{"compound": "B8NbSr2Ti", "space_group": "Immm", "method": "r2SCAN", "density ρ [g/cm³]": 5.027, "average nearest-neighbour interatomic distance [angstrom]": 2.088, "lattice parameter along the a axis [angstrom]": 3.137, "lattice constant b [angstrom]": 5.428, "unit-cell parameter c [angstrom]": 15.62, "average distance d_avg from Nb to the 12 nearest atoms [angstrom]": 2.429}
{"compound": "Mn2SiW(110) surface", "space_group": "Fm-3m", "system": "slab thickness = 6.1 Å", "method": "PBEsol", "net magnetization [Bohr magnetons per atom]": 0.34}
{"compound": "alpha-thorium(IV) chloride(100) surface", "system": "slab thickness = 9.7 Å", "method": "PET-OMat-S (machine-learned potential)", "E_surf [J m⁻²]": 0.07}
{"compound": "Pt4SSe6Te", "space_group": "Cm", "system": "neutral v_{Pt} (site 3 of 4), 24 atoms per supercell, pure elements as reference", "method": "r2SCAN", "remark": "doubtful: it includes the strain energy of another functional's geometry", "defect formation energy [eV]": 3.33}
{"compound": "Au2SnY2(100) surface", "space_group": "P4_2/mnm", "system": "slab thickness = 11.7 Å", "method": "PBEsol", "E_surf [J m⁻²]": 1.37}
{"compound": "β-potassium tetrahydroborate(100) surface", "system": "slab thickness = 7.0 Å", "method": "r2SCAN", "E_surf [J m⁻²]": 0.26}
{"compound": "LaIn2Sn", "space_group": "P4/mmm", "method": "r2SCAN", "D(E) averaged from about 0.4 eV below to about 0.4 eV above E_F [states/eV per atom]": 0.483}
{"compound": "Ga4V2Zr", "space_group": "I4/mmm", "method": "r2SCAN", "D(E) averaged from about 0.4 eV below to about 0.4 eV above E_F [states/eV per atom]": 0.441}
{"compound": "MgSe2Zn", "space_group": "Pm", "method": "PET-OMat-S+D3(BJ) (machine-learned potential)", "Voigt–Reuss–Hill shear modulus [GPa]": 19.69, "Hill Young's modulus E_H [GPa]": 52.81, "Γ-point frequency of the computational cell's topmost phonon branch [1/cm]": 311.4, "ν (Hill average)": 0.341, "longitudinal wave velocity of the polycrystalline aggregate [km s⁻¹]": 4.393, "v_t (polycrystal) [km s⁻¹]": 2.156}
{"compound": "NiSnZr4", "space_group": "P4/mcc", "system": "Pb_{Sn}, 1 out of 4", "method": "r2SCAN+SOC", "substitution energy E_sub [eV]": 0.72}
{"compound": "InMg2Ni3", "space_group": "P6_3/mmc", "system": "neutral v_{Ni}, 36 atoms per supercell, pure elements as reference", "method": "PET-OMat-S (machine-learned potential)", "defect formation energy [eV]": 1.04}
{"compound": "InPdSr", "space_group": "Pnma", "method": "r2SCAN", "atomic volume [A^3/atom]": 24.9}
{"compound": "Pt3Se10Zr2", "space_group": "C2/m", "system": "ultrathin sheet, number of layers: 1", "method": "r2SCAN+D3(BJ)", "directional harmonic mean hole mass ⟨1/m_h*⟩⁻¹ [mₑ]": 0.832}
{"compound": "Al2Ga3N2P3", "space_group": "I-4m2", "system": "neutral Li_{i}, supercell size: 50 atoms", "method": "r2SCAN", "calculated width of the largest electronic gap close to E_F [eV]": 0.320, "calculated highest occupied to lowest unoccupied eigenvalue gap [eV]": 0.000}
{"compound": "Al2C2TaTi3(11-20) surface", "space_group": "P3m1", "system": "slab thickness = 6.1 Å", "method": "HSE06", "remark": "doubtful: it includes the strain energy of another functional's geometry", "E_surf [J m⁻²]": 2.77}
{"compound": "C11b Cr2Al", "space_group": "I4/mmm", "system": "Hf substituting for Al, 1 in 9", "method": "r2SCAN", "lattice parameter along the a axis [angstrom]": 2.940, "unit-cell parameter c [angstrom]": 8.760, "average distance from the impurity site to the 14 nearest atoms [angstrom]": 2.770, "change in average atomic volume [%]": 2.217}
{"compound": "Ca2GeP2", "space_group": "Cmc2_1", "system": "neutral v_{P} (5-fold site), 30 atoms per supercell, pure elements as reference", "method": "PBEsol", "defect formation energy [eV]": 1.59}
{"compound": "CuMgO4V", "space_group": "Cmcm", "system": "Ti_{V}, 1 out of 6", "method": "PBEsol", "lattice parameter along the a axis [angstrom]": 5.702, "lattice constant b [angstrom]": 8.571, "unit-cell parameter c [angstrom]": 6.293, "average distance from the impurity site to the 4 nearest atoms [angstrom]": 1.821, "change in average atomic volume [%]": 0.889}
{"compound": "MoV3", "space_group": "Fm-3m", "method": "MACE-MPA-0 (machine-learned potential)", "E_form [eV per atom]": -0.07}
{"compound": "InMgNiRh(110) surface", "space_group": "F-43m", "system": "slab thickness = 8.8 Å", "method": "BLYP", "WF [eV]": 3.98}
{"compound": "As2AuLaZn", "space_group": "P3m1", "system": "Cd_{Zn}, 1 out of 9", "method": "HSE06", "D(E) averaged from about 0.4 eV below to about 0.4 eV above E_F [states/eV per atom]": 0.033}
{"compound": "As3Sr2Zn2", "space_group": "C2/m", "system": "Ga_{Zn} (site 1 of 2), 1 out of 12", "method": "SG4", "remark": "doubtful: it includes the strain energy of another functional's geometry", "substitution energy E_sub [eV]": 0.34}
{"compound": "BiF6Mo", "space_group": "R-3", "system": "neutral v_{Bi}, 32 atoms per supercell, pure elements as reference", "method": "r2SCAN", "defect formation energy [eV]": 1.95}
{"compound": "Pd2PtSc4Zn", "space_group": "R-3m", "system": "Lu_{Sc} (14-fold site), 1 out of 16", "method": "HSE06", "remark": "doubtful: it includes the strain energy of another functional's geometry", "substitution energy E_sub [eV]": 0.08}